compound, symmetry, theory, remark, result
orthorhombic Ba2SiTe4, Pnma, r2SCAN+rVV10, -, mean Bader atomic volume of barium 30.3 Å3; mean Bader atomic volume of silicon 14.5 Å3; mean Bader atomic volume of tellurium 46.1 Å3
tetragonal Sr2PtCu3Ga4, P-4m2, DFT (r2SCAN), "metallic, and in good metals electrons carry most of the heat", B/G ratio 2.65; compressional wave velocity 3.89 km/s; transverse sound velocity 1.95 km/s; vm 2.18 km/s; Debye temperature TD 244 K; minimum lattice thermal conductivity κ_min 0.61 W m⁻¹ K⁻¹
orthorhombic YCuSnTeSe2, Cmcm, hybrid DFT (HSE06), -, calculated electronic band gap 0.90 eV
C7H8Cl2O4, C2, r2SCAN + spin-orbit coupling, -, spin-orbit-induced spin splitting in the valence band 0.00 meV; energy separation of the spin-split conduction bands 0.00 meV
hexagonal Ba5O(PO4)3, P63/m, DFT (r2SCAN), -, V/N 16.8 A^3/atom
Co4Pd3, I4/mmm, DFT (r2SCAN), -, bulk modulus K 193 GPa
triclinic TiVO4, P1, r2SCAN+U, -, mean Bader atomic volume of titanium 6.9 Å3; mean Bader atomic volume of vanadium 7.0 Å3; mean Bader atomic volume of oxygen 13.4 Å3
Mg5Ag2, Ibam, DFT (r2SCAN), -, modulus of rigidity 15.2 GPa; Young's modulus 41.6 GPa; Poisson's ratio (μ) 0.37; ρ 3.95 g cm⁻³; K 52.8 GPa; universal elastic anisotropy index 6.0
Zr7Co2Se2, Imm2, DFT (r2SCAN), -, calculated electronic band gap 0.00 eV
monoclinic C14H12F2N4O4, Cc, r2SCAN+rVV10, -, average electron effective mass 23.00 m_e
monoclinic CaTiW(PO4)3, Cc, r2SCAN+U, -, single-crystal elastic constant C44 49.9 GPa; single-crystal elastic constant C55 48.8 GPa; single-crystal elastic constant C66 34.1 GPa; single-crystal elastic constant C15 -6.0 GPa; single-crystal elastic constant C25 10.0 GPa; single-crystal elastic constant C35 -0.8 GPa
CaLaMg, I4mm, DFT (r2SCAN), -, average partial charge on calcium by Bader partitioning 1.08 e; average partial charge on lanthanum by Bader partitioning 0.03 e; average partial charge on magnesium by Bader partitioning -1.11 e
tetragonal tungsten bronze Ba3TiNb4O15, -, DFT (r2SCAN), -, formation enthalpy -3.17 eV per atom
tetragonal UPTe, I4/mmm, hybrid DFT (HSE06), -, calculated electronic band gap 0.00 eV
trigonal MnPd2O6, P-31m, r2SCAN+rVV10, -, average electron effective mass 0.80 m_e
tetragonal Ba2Au3InSn4, P-4m2, DFT (r2SCAN), -, PDOS(EF) of barium 5d orbitals per eV per atom of Ba 0.31; PDOS(EF) of gold 5d orbitals per eV per atom of Au 0.10; PDOS(EF) of indium 5s orbitals per eV per atom of In 0.064; PDOS(EF) of indium 5p orbitals per eV per atom of In 0.16; PDOS(EF) of tin 5s orbitals per eV per atom of Sn 0.050; PDOS(EF) of tin 5p orbitals per eV per atom of Sn 0.45